Si2N2O in Cmc21, Mn on Si's site, charge 0, spin 3/2, about C1 symmetry, nucleus: N with 2 Si at 1.73 Å and 1 Mn at 1.81 Å, 1.81 Å from the atom with the most spin by DD-PBE0 on HSE06 geometries => ¹⁴N isotropic hyperfine coupling constant -5.61 MHz, ¹⁴N dipolar HFCC A_dip (A∥ = A_iso + 2A_dip) -1.96 MHz, ¹⁴N nuclear quadrupole coupling constant -2.08 MHz, atomic spin population (Voronoi partitioning) -0.059 electrons